rutile (titanium dioxide), Al_Ti–V_O center, charge +2, spin 1/2, about C1 symmetry, nucleus: O with 3 Ti at 1.89 to 2.01 Å, 2.8 Å from the atom with the most spin, mean of 2 alike; HSE06 hybrid DFT; N_p↑ − N_p↓ in the atom's PAW sphere 0.016 electrons
m-zirconia, Cu_Zr center, charge +1, spin 1, about C1 symmetry, nucleus: O with 3 Zr at 2.08 to 2.19 Å and 1 O at 2.30 Å, 4.96 Å from the atom with the most spin; HSE06 hybrid DFT (remark: a lower, rearranged state exists); N_p↑ − N_p↓ in the atom's PAW sphere 0.200 electrons
wurtzite aluminum nitride [P63mc, hexagonal], C_Al center, charge 0, spin 1/2, about Cs symmetry, nucleus: N with 1 C at 1.49 Å and 3 Al at 1.94 to 2.00 Å, 1.49 Å from the atom with the most spin, mean of 2 alike; HSE06 hybrid DFT; N_p↑ − N_p↓ in the atom's PAW sphere 0.009 electrons
α-quartz SiO2 [P3221], interstitial O next to interstitial O, charge 0, spin 1, about C1 symmetry, nucleus: O with 1 O at 1.20 Å, part of the defect and with the most spin; HSE06 hybrid DFT; N_p↑ − N_p↓ in the atom's PAW sphere 0.830 electrons
monoclinic hafnium oxide [P21/c, monoclinic], Al_Hf center, charge +1, spin 1, about C1 symmetry, nucleus: O with 3 Hf at 2.14 to 2.20 Å, 2.6 Å from the atom with the most spin; HSE06 hybrid DFT (remark: a lower, rearranged state exists); N_p↑ − N_p↓ in the atom's PAW sphere 0.633 electrons
wurtzite ZnO [P63mc], N on O's site, charge +2, spin 1/2, about Cs symmetry, nucleus: O with 4 Zn at 1.96 to 1.99 Å, 3.28 Å from the atom with the most spin, mean of 2 alike; HSE06 hybrid DFT (remark: this charge is never the stable one); N_p↑ − N_p↓ in the atom's PAW sphere 0.015 electrons
disilicon dinitride oxide [Cmc21, orthorhombic], F_O–V_Si center, charge -1, spin 1, about C1 symmetry, nucleus: O with 2 Si at 1.62 to 1.63 Å, 5.27 Å from the atom with the most spin; HSE06 hybrid DFT; N_p↑ − N_p↓ in the atom's PAW sphere 0.009 electrons
InGaZnO4 [P2/m], W on In's site next to a vacancy of In, Ga and Zn ordered in rows, charge +1, spin 1/2, on the In site with 6 O at a mean 2.19 Å and the In site with 6 O at a mean 2.19 Å, about C1 symmetry, nucleus: O with 1 Zn at 2.02 Å and 2 In at 2.22 to 2.23 Å, with the most spin; HSE06 hybrid DFT; N_p↑ − N_p↓ in the atom's PAW sphere 0.726 electrons
corundum (alumina), N_i center, charge +1, spin 1, about C1 symmetry, nucleus: O with 4 Al at 1.87 to 1.99 Å, 2.47 Å from the atom with the most spin; HSE06 hybrid DFT (remark: a lower, rearranged state exists; the ground state is unsure); N_p↑ − N_p↓ in the atom's PAW sphere 0.038 electrons
β-Si3N4 [P63/m], vacancy of Si next to interstitial O, charge +3, spin 1/2, about C1 symmetry, nucleus: N with 1 N at 1.36 Å and 2 Si at 1.77 to 1.83 Å, 1.36 Å from the atom with the most spin; HSE06 hybrid DFT; N_p↑ − N_p↓ in the atom's PAW sphere 0.062 electrons
hexagonal La2O3 [P-3m1], interstitial O, charge -1, spin 1/2, about C2h symmetry, nucleus: O with 6 O at 2.45 to 2.63 Å and 6 La at 2.65 to 2.69 Å, part of the defect and with the most spin; HSE06 hybrid DFT (remark: this charge is never the stable one); N_p↑ − N_p↓ in the atom's PAW sphere 0.635 electrons
zircon-type hafnium silicate, V_O–V_O center, charge +1, spin 1/2, about C2v symmetry, nucleus: O with 1 Si at 1.63 Å and 2 Hf at 2.03 to 2.28 Å, 5.48 Å from the atom with the most spin, mean of 2 alike; HSE06 hybrid DFT; N_p↑ − N_p↓ in the atom's PAW sphere 0.002 electrons
HZO [Pc, monoclinic], Si_Hf center, polar orthorhombic phase, Hf and Zr in alternate (001) planes, charge -1, spin 1/2, about C1 symmetry, nucleus: O with 1 Si at 1.70 Å, 1 Hf at 2.11 Å and 1 Zr at 2.26 Å, 1.7 Å from the atom with the most spin; HSE06 hybrid DFT; N_p↑ − N_p↓ in the atom's PAW sphere 0.033 electrons
wurtzite gallium nitride [P63mc, hexagonal], O_N–F_i center, charge +1, spin 1/2, about C1 symmetry, nucleus: N with 3 Ga at 1.89 to 1.95 Å, with the most spin; HSE06 hybrid DFT (remark: this charge is never the stable one); N_p↑ − N_p↓ in the atom's PAW sphere 0.544 electrons
cubic yttrium oxide, H_i center, charge 0, spin 1/2, about C3 symmetry, nucleus: O with 4 Y at 2.26 to 2.32 Å and 1 H at 2.44 Å, 2.44 Å from the atom with the most spin, mean of 3 alike; HSE06 hybrid DFT (remark: this charge is never the stable one); N_p↑ − N_p↓ in the atom's PAW sphere 0.063 electrons
c-indium oxide, H_i–O_i center, charge 0, spin 1/2, about C1 symmetry, nucleus: O with 4 In at 2.16 to 2.22 Å, 2.52 Å from the atom with the most spin; HSE06 hybrid DFT (remark: this charge is never the stable one); N_p↑ − N_p↓ in the atom's PAW sphere 0.085 electrons
monoclinic gallium oxide, Al_Ga–V_Ga center, charge -1, spin 1, on the Ga site with 4 O at a mean 1.84 Å and the Ga site with 4 O at a mean 1.84 Å, about C2h symmetry, nucleus: O with 2 Ga at 1.97 Å, with the most spin, mean of 2 alike; HSE06 hybrid DFT; N_p↑ − N_p↓ in the atom's PAW sphere 0.732 electrons
rutile germanium dioxide [P42/mnm, tetragonal], N_O center, charge +2, spin 1/2, about C1 symmetry, nucleus: N with 1 O at 1.41 Å and 2 Ge at 1.86 to 2.04 Å, part of the defect and with the most spin; HSE06 hybrid DFT (remark: this charge is never the stable one); N_p↑ − N_p↓ in the atom's PAW sphere 0.557 electrons
rutile tin dioxide, N_O center, charge +3, spin 1, about C1 symmetry, nucleus: N with 1 O at 1.27 Å and 1 Sn at 2.22 Å, part of the defect and with the most spin; HSE06 hybrid DFT (remark: this charge is never the stable one); N_p↑ − N_p↓ in the atom's PAW sphere 0.867 electrons